Computed values

Q: What does r2SCAN+rVV10 give for a shorted capacitor of tetragonal (P4mm) KNbO3 (001) between VN(001) electrodes (17 cation planes thick, ending in KO, rock-salt VN strained to fit the film, abrupt single-domain model, polarity named as it started) (remark: not checked against measurements; the film lost most of its polarization as it relaxed; carriers spilled into the film in r2SCAN+rVV10, so barriers and fields reflect a pinned band edge, not the interface; rough, as the potential in the film isn't linear)?
A: The electric displacement field (D) at the film midplane is 4.9 μC/cm².

Q: What does scalar-relativistic r2SCAN give for a free pair of neutral niobium and iridium atoms (energetically most favorable electronic state identified)?
A: The gap from the lowest to the next electron configuration found with the atoms 0.8 Å apart is 0.55 eV, the gap from the lowest to the next electron configuration found with the atoms 0.9 Å apart is 0.78 eV, the gap from the lowest to the next electron configuration found with the atoms 1 Å apart is 0.61 eV, the gap from the lowest to the next electron configuration found with the atoms 1.1 Å apart is 0.35 eV, the gap from the lowest to the next electron configuration found with the atoms 1.2 Å apart is 0.01 eV and the gap from the lowest to the next electron configuration found with the atoms 1.3 Å apart is 0.17 eV.